Computed values

LaHBrI in P6₃mc was studied in r2SCAN+D3(BJ) (remark: without LO-TO splitting), where its top zone-centre optical mode equals 938 cm-1. PtNi₃ in R3̄m was studied in PBEsol (remark: without LO-TO splitting), where its top zone-centre optical mode equals 293 cm-1. Within PET-OMAD-S (machine-learned potential), LaBS₃ in C2/m (remark: without LO-TO splitting) is found to have a top zone-centre optical mode of 677 cm-1. Within r2SCAN, CaCu in Cmcm (at the lattice parameters of CaAu) (remark: without LO-TO splitting) is found to have a top zone-centre optical mode of 182 cm-1. Within r2SCAN, ScBiS3 in R3c (-1.6% uniaxial strain along [1-100]) (remark: without LO-TO splitting) is found to have a top zone-centre optical mode of 343 cm-1. Within LDA, V3Mo5 in Im-3m (remark: without LO-TO splitting) is found to have a top zone-centre optical mode of 302 cm-1. Within PBEsol, LaCuSnS₃ in P2₁/m ((001) in-plane biaxial strain of +2%) (remark: without LO-TO splitting) is found to have a top zone-centre optical mode of 280 cm-1. Within LDA, CsNa₂I₃ in P3̄m1 (remark: without LO-TO splitting) is found to have a top zone-centre optical mode of 175 cm-1. Within PBEsol, InSbS in P2₁/m (remark: without LO-TO splitting) is found to have a top zone-centre optical mode of 270 cm-1. MnCo₇ in Fm3̄m was studied in r2SCAN (remark: without LO-TO splitting), where its top zone-centre optical mode equals 328 cm-1. Within rev-vdW-DF2, Ba₂CoGa in R3m (remark: doubtful: the differences between the cells may be largely numerical noise or rounding; without LO-TO splitting) is found to have a top zone-centre optical mode of 185 cm-1. Within PET-OMat-S (machine-learned potential), HfIrCu in Cmcm ((010) in-plane biaxial strain of -1.6%) (remark: without LO-TO splitting) is found to have a top zone-centre optical mode of 261 cm-1.